First-principles data

orthorhombic lithium indium diselenide; DFT (r2SCAN); hole mass (harmonic mean over directions) 0.667 m_e
SnSi<sub>5</sub>Ge<sub>6</sub> (No. 5), uniaxial [010] strain of +2%; DFT-PBE; hole mass (harmonic mean over directions) 0.090 m_e; energy relative to the unstrained cell 2.824 meV/atom; uniaxial stress, positive in tension 1.968 GPa
Sn<sub>2</sub>ZrTiO<sub>6</sub> (No. 25); DFT (LDA) (remark: doubtful); hole mass (harmonic mean over directions) 0.472 m_e
InGa<sub>5</sub>Al<sub>2</sub>N<sub>8</sub> (No. 119), (001) in-plane biaxial strain of -0.5%; GLLB-SC; hole mass (harmonic mean over directions) 0.577 m_e
tungsten sulfoselenide (WSeS), ultrathin sheet, uniaxial ε = +0.75% along the shortest lattice translation; GFN1-xTB (tight binding); hole mass (harmonic mean over directions) 0.764 m_e; energy relative to the unstrained cell 0.582 meV/atom; uniaxial stress, positive in tension 0.809 N/m
Zr<sub>2</sub>TiSiO<sub>8</sub> (No. 35); DFT-PBE; hole mass (harmonic mean over directions) 2.451 m_e
K<sub>3</sub>NbO<sub>8</sub> (No. 121); DFT-PBEsol (remark: doubtful); hole mass (harmonic mean over directions) 3.913 m_e
W<sub>4</sub>SSe<sub>7</sub> (No. 156), (0001) in-plane biaxial strain of +2.4%; DFT-PBE; hole mass (harmonic mean over directions) 0.813 m_e
Sn<sub>3</sub>Si<sub>5</sub> (No. 15); DFT-PBE; hole mass (harmonic mean over directions) 0.156 m_e
Sr<sub>2</sub>AlVO<sub>6</sub> (No. 225); TPSS; hole mass (harmonic mean over directions) 1.055 m_e
alpha-germanium nitride, (0001) in-plane biaxial strain of -2%; DFT-PBEsol (remark: doubtful); hole mass (harmonic mean over directions) 1.445 m_e
YTlO<sub>3</sub> (No. 155); AM05; hole mass (harmonic mean over directions) 1.977 m_e
HgZnSe<sub>2</sub> (No. 156); TASK; hole mass (harmonic mean over directions) 0.259 m_e
aluminum arsenide (AlAs), uniaxial [001] strain of +1.2%; PBE+D3(BJ); hole mass (harmonic mean over directions) 0.257 m_e; energy relative to the unstrained cell 0.776 meV/atom; uniaxial stress, positive in tension 0.915 GPa
Sb4GaVO10 (Cm), -2.4% biaxial strain in the (001) plane, other dimensions held; DFT-PBE (remark: doubtful); hole mass (harmonic mean over directions) 2.815 m_e
ScIn<sub>2</sub>GaO<sub>6</sub> (No. 146); DFT (r2SCAN) (remark: doubtful); hole mass (harmonic mean over directions) 1.675 m_e
tetragonal ordered Ba0.5Sr0.5HfO3 (P4/mmm), under biaxial strain of +0.8% in the (110) plane; RPBE (remark: doubtful); hole mass (harmonic mean over directions) 1.367 m_e
Y2TaNbO8 (C2); DFT-PBE; hole mass (harmonic mean over directions) 1.859 m_e
BiSbS3 (C2), +2% biaxial strain in the (001) plane; DFT-PBEsol; hole mass (harmonic mean over directions) 0.690 m_e; energy relative to the unstrained cell 2.113 meV/atom; mean in-plane stress, positive in tension 0.704 GPa
cubic indium germanate; DFT (LDA) (remark: doubtful); hole mass (harmonic mean over directions) 1.806 m_e
Na2PtO3 (Fddd), -3% biaxial strain in the (001) plane, other dimensions held; WC; hole mass (harmonic mean over directions) 1.928 m_e
MgNiF4 (Cmmm); DFT-PBE (remark: doubtful); hole mass (harmonic mean over directions) 8.001 m_e
GaAl<sub>3</sub>O<sub>6</sub> (No. 146), uniaxial [0001] strain of +2%; PBE+D3(BJ) (remark: doubtful); hole mass (harmonic mean over directions) 1.929 m_e
Cu<sub>3</sub>AgCl<sub>4</sub> (No. 215); DFT-PBEsol; hole mass (harmonic mean over directions) 0.659 m_e; shear modulus (Hill average) 5.39 GPa; Young's modulus (Hill average) 15.66 GPa; elastic constant C11 62.16 GPa; elastic constant C12 52.89 GPa